Simulation summary

α-quartz SiO2(10-10) with 7.6 vicinal silanols per nm², etch step (*O)3Si(OH) + HF(g) → (*O)3SiF + H2O(g) (HF replacing OH), A_cell = 1.31 nm² / RPBE//r2SCAN+rVV10 (remark: r2SCAN+rVV10 missed its lab check on barriers) / activation barrier (from the adsorbed state) 1.43 eV / transition-state energy (relative to the separated reactants) 1.11 eV / reverse barrier (from the adsorbed products) 1.51 eV